Simulation summary

low-density amorphous InGaZnO4 (5.24 g/cm³) containing one interstitial H2 molecule, sites beside voids, averaged
functional: DD-PBE0 + transition-state theory with r2SCAN prefactors
remark: a learned potential made the glass; not checked against measurements
lg of the lowest-barrier H2 → metal–H + hydroxyl rate in s⁻¹, 0 charge state, 100 °C: 4.0
lg of the lowest-barrier H2 → metal–H + hydroxyl rate in s⁻¹, 0 charge state, 250 °C: 5.9
lg of the lowest-barrier H2 → metal–H + hydroxyl rate in s⁻¹, 0 charge state, 400 °C: 6.9